First-principles data

| Compound | System | Theory | Remark | Barrier to migrate 10 Å from its lowest site [eV] |
|---|---|---|---|---|
| Ir interstitial in a-Al2O3 | charge q = +1, average of all cells | PBEsol on r2SCAN geometries | not checked against measurements; a learned potential made the glass; a lower path may be missing; a saddle is unconfirmed | 3.13 |
| single Sn impurity atom in glassy SiOₓ with x = 1.5 | charge q = 0, average of all cells | DD-PBE0 on r2SCAN geometries | not checked against measurements; the glass is a bond-switching model; an electronic state is unsure | 1.82 |
| Tl interstitial in a-InGaZnO4 | charge q = +1, average of all cells | HSE06 on r2SCAN geometries | not checked against measurements; a learned potential made the glass; charge or spin leaves the guest in some cells; an electronic state is unsure; a lower path may be missing | 2.54 |
| Na interstitial in a-La2O3 | charge q = +1, average of all cells | DD-PBE0 on r2SCAN geometries | not checked against measurements; a learned potential made the glass; a lower path may be missing | 2.74 |
| isolated Zn atom dissolved interstitially in an amorphous Si-rich SiN:H dielectric (H atomic fraction 13%) | charge q = 0, average of all cells | HSE06 on r2SCAN geometries | not checked against measurements; the glass is a bond-switching model | 2.26 |
| an extra Cu atom in amorphous ZrO2 | charge +2, mean over cells | r2SCAN+rVV10 on r2SCAN geometries | not checked against measurements; a learned potential made the glass | 2.74 |
| an extra Al atom in amorphous AlN | charge 0, mean over cells | HSE06 on r2SCAN geometries | not checked against measurements; a learned potential made the glass; charge or spin leaves the guest in some cells; an electronic state is unsure; a lower path may be missing | 3.56 |
| extra Ca atom in H-free amorphous silicon oxycarbide with 9% C | charge q = +2, average of all cells | DD-PBE0 on r2SCAN geometries | not checked against measurements; the glass is a bond-switching model | 1.54 |
| Ge interstitial in a-Si3N4 | charge q = 0, average of all cells | DD-PBE0 on r2SCAN geometries | not checked against measurements; a learned potential made the glass; the guest binds to a flaw of the glass in some cells; a lower path may be missing | 4.37 |
| K atom inserted into amorphous SiBCN containing 8% H | charge q = +1, average of all cells | r2SCAN meta-GGA | not checked against measurements; the glass is a bond-switching model; the guest binds to a flaw of the glass in some cells | 1.49 |
| an extra Ni atom in organosilicate glass (SiCOH) with two methyl groups to three Si | charge 0, mean over cells | DD-PBE0 on r2SCAN geometries | not checked against measurements; the glass is a bond-switching model; a saddle is unconfirmed; an electronic state is unsure | 1.34 |
| Be interstitial in a-Si3N4 | charge q = 0, average of all cells | HSE06 on r2SCAN geometries | not checked against measurements; a learned potential made the glass; the guest binds to a flaw of the glass in some cells; a lower path may be missing | 3.20 |
| one Ga interstitial in organosilicate glass (SiCOH) with one CH3 per Si | charge q = +1, average of all cells | r2SCAN meta-GGA | not checked against measurements; the glass is a bond-switching model | 0.83 |
| an extra Zn atom in amorphous ZrO2 | charge +2, mean over cells | PBEsol on r2SCAN geometries | not checked against measurements; a learned potential made the glass | 2.63 |
| Mo interstitial in a-Al2O3 | charge q = +3, average of all cells | PBEsol on r2SCAN geometries | not checked against measurements; a learned potential made the glass; a lower path may be missing | 4.53 |
| isolated Mo atom dissolved in a-SiO2 (OH:Si = 1:6) | charge q = +1, average of all cells | HSE06 on r2SCAN geometries | not checked against measurements; the glass is a bond-switching model; a lower path may be missing; a saddle is unconfirmed | 3.35 |
| an extra Ru atom in amorphous Al2SiO5 | charge 0, mean over cells | r2SCAN meta-GGA | not checked against measurements; a learned potential made the glass; an electronic state is unsure | 2.94 |
| isolated Zn atom dissolved in a-SiO2 (OH:Si = 1:6) | charge q = 0, average of all cells | PBEsol on r2SCAN geometries | not checked against measurements; the glass is a bond-switching model; a lower path may be missing | 1.95 |
| Mo interstitial in a-InGaZnO4 | charge q = +5, average of all cells | DD-PBE0 on r2SCAN geometries | not checked against measurements; a learned potential made the glass; charge or spin leaves the guest in some cells; an electronic state is unsure; a saddle is unconfirmed; a lower path may be missing | 6.88 |
| Al interstitial in a-Si4O5N2 | charge q = +1, average of all cells | DD-PBE0 on r2SCAN geometries | not checked against measurements; a learned potential made the glass; a lower path may be missing | 3.56 |
| an extra Cu atom in amorphous La2Si2O7 | charge 0, mean over cells | DD-PBE0 on r2SCAN geometries | not checked against measurements; a learned potential made the glass; charge or spin leaves the guest in some cells | 1.72 |
| one excess Ag atom in hydrogenated a-Si with 10% H | charge q = +1, average of all cells | PBEsol on r2SCAN geometries | not checked against measurements; a learned potential made the glass | 1.04 |
| Zn interstitial in a-LaAlO3 | charge q = +2, average of all cells | HSE06 on r2SCAN geometries | not checked against measurements; a learned potential made the glass; a lower path may be missing | 2.44 |
| extra aluminum atom in amorphous hydrogenated silicon carbide (a-SiC:H) with H content of 42% | charge q = +1, average of all cells | PBEsol on r2SCAN geometries | not checked against measurements; the glass is a bond-switching model; a lower path may be missing | 2.53 |